Simulation summary

Fe₂₁O₂₃ (space group P1)
functional: Meep, on r²SCAN+U with the gap of HSE06
extinction ratio of the wire grid at 365 nm: 3.6 dB
pass-axis transmittance of the wire grid at 365 nm: 89 %

BaBiO₃ (space group Pm3̄m)
functional: Meep, on r²SCAN
extinction ratio of the wire grid at 365 nm: 4.3 dB
pass-axis transmittance of the wire grid at 365 nm: 80 %

TbCoGa₅ (space group P4/mmm)
functional: Meep, on r²SCAN
extinction ratio of the wire grid at 365 nm: 34.1 dB
pass-axis transmittance of the wire grid at 365 nm: 69 %

SrRhBi (space group Pnma)
functional: Meep, on r²SCAN+rVV10
extinction ratio of the wire grid at 365 nm: 21.5 dB
pass-axis transmittance of the wire grid at 365 nm: 67 %

MgPt₂ (space group Fd3̄m)
functional: Meep, on r²SCAN
extinction ratio of the wire grid at 365 nm: 21.4 dB
pass-axis transmittance of the wire grid at 365 nm: 65 %

Sc₃Ru₂Ge₃ (space group Cmcm)
functional: Meep, on r²SCAN
extinction ratio of the wire grid at 365 nm: 32.9 dB
pass-axis transmittance of the wire grid at 365 nm: 65 %

L21 Co₂ZnGe
functional: Meep, on r²SCAN
extinction ratio of the wire grid at 365 nm: 17.3 dB
pass-axis transmittance of the wire grid at 365 nm: 67 %

Cu₃In₃O₈ (space group P1̄)
functional: Meep, on r²SCAN+rVV10 with the gap of HSE06
extinction ratio of the wire grid at 365 nm: 6.6 dB
pass-axis transmittance of the wire grid at 365 nm: 78 %

YCu3 (space group Cmcm)
functional: Meep, on r²SCAN
extinction ratio of the wire grid at 365 nm: 23.2 dB
pass-axis transmittance of the wire grid at 365 nm: 65 %

HfMoAl (space group Amm2)
functional: Meep, on r²SCAN
extinction ratio of the wire grid at 365 nm: 29.8 dB
pass-axis transmittance of the wire grid at 365 nm: 67 %

theta-Ni₂Si, gap: HSE06, wavelength: 365, period: 100, width: 30, height: 150
functional: Meep, on PBEsol
extinction ratio of the wire grid at 365 nm: 22.2 dB
pass-axis transmittance of the wire grid at 365 nm: 66 %

ZnGaPS (space group R3m)
functional: Meep, on r²SCAN with the gap of HSE06
extinction ratio of the wire grid at 365 nm: 3.6 dB
pass-axis transmittance of the wire grid at 365 nm: 91 %

Y2MnSi2 (space group C2/m)
functional: Meep, on r²SCAN
extinction ratio of the wire grid at 365 nm: 26.5 dB
pass-axis transmittance of the wire grid at 365 nm: 65 %

InCr4Se8 (space group F-43m)
functional: Meep, on r²SCAN
extinction ratio of the wire grid at 365 nm: 23.1 dB
pass-axis transmittance of the wire grid at 365 nm: 67 %

Tm₂CO (space group C2/c)
functional: Meep, on r²SCAN
extinction ratio of the wire grid at 365 nm: 12.1 dB
pass-axis transmittance of the wire grid at 365 nm: 71 %

Li₃Mn₃Ti₂O₁₀ (space group P1̄)
functional: Meep, on r²SCAN+U with the gap of HSE06
extinction ratio of the wire grid at 365 nm: 0.1 dB
pass-axis transmittance of the wire grid at 365 nm: 96 %

Cr8O21 (space group P-1)
functional: Meep, on r²SCAN with the gap of HSE06
extinction ratio of the wire grid at 365 nm: 8.3 dB
pass-axis transmittance of the wire grid at 365 nm: 80 %

TiNiSb (space group F-43m)
functional: Meep, on r²SCAN
extinction ratio of the wire grid at 365 nm: 34.5 dB
pass-axis transmittance of the wire grid at 365 nm: 64 %

Pd₂Bi (space group I4/mmm)
functional: Meep, on r²SCAN
extinction ratio of the wire grid at 365 nm: 25.6 dB
pass-axis transmittance of the wire grid at 365 nm: 67 %

Fe₂Co₂Ge (space group R3̄m)
functional: Meep, on r²SCAN
extinction ratio of the wire grid at 365 nm: 29.5 dB
pass-axis transmittance of the wire grid at 365 nm: 66 %

Pd₅Si (space group C2/m)
functional: Meep, on r²SCAN
extinction ratio of the wire grid at 365 nm: 22.2 dB
pass-axis transmittance of the wire grid at 365 nm: 65 %

La₄Sn₂O (space group I4/mmm)
functional: Meep, on r²SCAN
extinction ratio of the wire grid at 365 nm: 21.4 dB
pass-axis transmittance of the wire grid at 365 nm: 65 %

VSbO₅ (space group C2/c)
functional: Meep, on r²SCAN+rVV10 with the gap of HSE06
extinction ratio of the wire grid at 365 nm: 0.0 dB
pass-axis transmittance of the wire grid at 365 nm: 96 %

Co₁₃Pt₃ (space group P6̄m2)
functional: Meep, on r²SCAN+rVV10
extinction ratio of the wire grid at 365 nm: 28.2 dB
pass-axis transmittance of the wire grid at 365 nm: 71 %

Dy₄Ni₂Hg₅ (space group P2/m)
functional: Meep, on r²SCAN+rVV10
extinction ratio of the wire grid at 365 nm: 22.4 dB
pass-axis transmittance of the wire grid at 365 nm: 65 %

Sr₃In (space group P6₃/m)
functional: Meep, on r²SCAN
extinction ratio of the wire grid at 365 nm: 12.0 dB
pass-axis transmittance of the wire grid at 365 nm: 55 %

Y₂Zn₁₇ (space group R3̄m)
functional: Meep, on r²SCAN
extinction ratio of the wire grid at 365 nm: 32.8 dB
pass-axis transmittance of the wire grid at 365 nm: 73 %

HgPt2Te3 (space group P-3m1)
functional: Meep, on r²SCAN+rVV10
extinction ratio of the wire grid at 365 nm: 25.0 dB
pass-axis transmittance of the wire grid at 365 nm: 66 %

MgB₆ (space group Pm3̄m), gap: own, wavelength: 365, period: 100, width: 30, height: 150
functional: Meep, on r²SCAN
extinction ratio of the wire grid at 365 nm: 13.6 dB
pass-axis transmittance of the wire grid at 365 nm: 75 %

YRu₃B₂ (space group P6/mmm)
functional: Meep, on r²SCAN
extinction ratio of the wire grid at 365 nm: 32.7 dB
pass-axis transmittance of the wire grid at 365 nm: 65 %

Na₂Ti₂As₂O (space group I4/mmm)
functional: Meep, on r²SCAN with the gap of HSE06
extinction ratio of the wire grid at 365 nm: 29.9 dB
pass-axis transmittance of the wire grid at 365 nm: 65 %

S phase (MgCuAl₂)
functional: Meep, on r²SCAN
extinction ratio of the wire grid at 365 nm: 31.7 dB
pass-axis transmittance of the wire grid at 365 nm: 79 %